Formula; Symmetry; System; Theory; Calculated energy band gap [eV]
Al2 Nb1 Pt1; P4/mmm; under uniaxial strain of -1.5% in the [001] direction; HSE06; 0.00
ordered Cs0.5Rb0.5H2N; Pm; (001) in-plane biaxial strain of -1.5%; PBEsol; 1.98
ordered HfS1.5Te0.5; P3m1; -; OFR2; 0.00
Bi1 La1 Na2 S4; P2/m; under uniaxial strain of +1.5% in the [100] direction, other dimensions fixed; DD-r2SCANH; 3.04
Al8P5Sb3; Pm; +2.25% biaxial strain in the (010) plane, other dimensions held; B1WC; 1.18
Al1 Ge2 Zr6; P-62m; -; PBEsol; 0.00
Al1 Cd1 In1 Se1 Te3; P1; -; evGW0@r2SCAN; 2.36
ordered Mg0.25Cd0.25Hg0.25Zn0.25Te; Pm; -; PBEsol; 0.70
ordered Hg0.75Zn0.25S0.5Te0.5; Pmm2; -; HSE06; 0.22
Al1 Cu1 Nb1 Rh1; P4mm; -; HSE06; 0.00
H2 Se1 Sr2; I4/mmm; [110], [001] shear strain component = +2.25%; LDA; 2.10
As2 Ba1 Mg2; Fddd; -; HSE06; 1.45